| formula | case | method | remark | initial-state Zn 1s binding-energy shift (relative to its element's mean in the defect-free film) [eV] | initial-state Zn 1s binding-energy shift (relative to the same atom without the defect) [eV] |
|---|---|---|---|---|---|
| amorphous ternary oxide containing gallium and zinc in a mole ratio of 1 to 5 | Zn atom (bonded to 3 O; to 4 O without the defect; 2.71 Å from the defect) at an O vacancy (charge +2; the missing O was bonded to 1 Ga and 3 Zn; nearest metals Ga at 2.0 Å, Zn at 2.1 Å, Zn at 2.6 Å, Zn at 2.7 Å and Ga at 3.2 Å) | DFT (r2SCAN) | not checked against measurements; a learned potential made the glass; without the cell's charged background, about 0.2 eV higher per unit of positive charge; with the core hole its sign may differ | 0.57 | 0.80 |